DFT results

- cyclo-CCH₂CH₂CHCCHCH₂CH_ads at the Pt(111) surface: rev-vdW-DF2 shortest bond from adsorbate C to surface Pt 2.03 Å, longest C-C bond length within the adsorbate 1.55 Å